Simulation summary

reaction Ru(EtCp)* → Ru* + (EtCp)* on Ru/Si-terminated CsCl-type RuSi(110) by harmonic transition-state theory on r2SCAN+rVV10//rev-vdW-DF2 (remark: the same calculation in rev-vdW-DF2 missed its lab check on barriers) -> log10 of the forward rate constant in s⁻¹ (200 °C) -12.1, log10 of the forward rate constant in s⁻¹ (300 °C) -7.8, log10 of the forward rate constant in s⁻¹ (400 °C) -4.7, log10 of the backward rate constant in s⁻¹ (300 °C, per site at unit coverages) 6.9
splitting of CHCHCHCC* into C2H2* and CHCC* on the NbSi2(10-12) surface with silicon as the outermost layer by harmonic transition-state theory on RPBE//rev-vdW-DF2 (remark: the barrier may be far too high, as the path may not begin at the reactant's lowest pose) -> log10 of the forward rate constant in s⁻¹ (200 °C) -3.1, log10 of the forward rate constant in s⁻¹ (300 °C) -0.2, log10 of the forward rate constant in s⁻¹ (400 °C) 1.9
decomposition of surface-bound SiF(CH3)3 to surface-bound Si(CH3)3 and fluorine adatom on W(110) by harmonic transition-state theory on rev-vdW-DF2 (remark: this method missed its lab check on barriers) -> log10 of the forward rate constant in s⁻¹ (200 °C) 4.9, log10 of the forward rate constant in s⁻¹ (300 °C) 6.0, log10 of the forward rate constant in s⁻¹ (400 °C) 6.8, log10 of the backward rate constant in s⁻¹ (300 °C, per site at unit coverages) 2.8, log10 of the reaction probability per collision from the gas (300 °C) -5.6
reaction cyclo[C(CH3)N(CH3)SiHN(CH3)]* → SiHN(C(CH3)(NCH3))(CH3)* on Ir(111) by harmonic transition-state theory on rev-vdW-DF2 (remark: this method missed its lab check on barriers) -> log10 of the forward rate constant in s⁻¹ (200 °C) 4.7, log10 of the forward rate constant in s⁻¹ (300 °C) 6.2, log10 of the forward rate constant in s⁻¹ (400 °C) 7.3, log10 of the backward rate constant in s⁻¹ (300 °C) 6.2
CHNH2* -> CHNH* + H* on IrSi(011) with Si termination, in the b < a < c setting by harmonic transition-state theory on RPBE//rev-vdW-DF2 -> log10 of the forward rate constant in s⁻¹ (200 °C) 5.4, log10 of the forward rate constant in s⁻¹ (300 °C) 6.7, log10 of the forward rate constant in s⁻¹ (400 °C) 7.7, log10 of the backward rate constant in s⁻¹ (300 °C, per site at unit coverages) 2.2
CH3CH2I* dissociation to CH2CH2I* + H* on CH2CHCH2/Mo(110) with 2.7 CH2CHCH2 species/nm², A = 1.12 nm² by harmonic transition-state theory on rev-vdW-DF2 (remark: this method missed its lab check on clean surfaces' barriers; the barrier may be too high, as the path starts above the reactants' lowest state; the saddle is mainly another motion than the bond's breaking; further bonds break past the saddle) -> log10 of the forward rate constant in s⁻¹ (200 °C) 9.2, log10 of the forward rate constant in s⁻¹ (300 °C) 9.7, log10 of the forward rate constant in s⁻¹ (400 °C) 10.1, log10 of the backward rate constant in s⁻¹ (300 °C, per site at unit coverages) 10.3
the reaction AlCpCl* → AlCl* + (Cp)* on Al/Ni-terminated NiAl(110) by harmonic transition-state theory on RPBE//rev-vdW-DF2 -> log10 of the forward rate constant in s⁻¹ (200 °C) 4.5, log10 of the forward rate constant in s⁻¹ (300 °C) 5.8, log10 of the forward rate constant in s⁻¹ (400 °C) 6.8, log10 of the backward rate constant in s⁻¹ (300 °C, per site at unit coverages) 10.5
ring cleavage of cyclo[CCCH2CCHCHCHCH](a) to give CH2CCHCHCHCHCC(a) on PtSi (Si-terminated (011) surface, cell edges b < a < c) by harmonic transition-state theory on rev-vdW-DF2 (remark: this method missed its lab check on barriers) -> log10 of the forward rate constant in s⁻¹ (200 °C) 8.6, log10 of the forward rate constant in s⁻¹ (300 °C) 9.6, log10 of the forward rate constant in s⁻¹ (400 °C) 10.3, log10 of the backward rate constant in s⁻¹ (300 °C) 4.9